## tetragonal MgF2(001) surface, 7.6 Å thick layer
r2SCAN results
electron affinity χ: 1.35 eV